crystal  symmetry  case  functional  lowest optical phonon frequency at Γ (imaginary shown as negative) [cm-1]
orthorhombic W₂Nb  Cmcm  +2.4% biaxial strain in the (100) plane, other dimensions held  GGA-PBEsol  117.0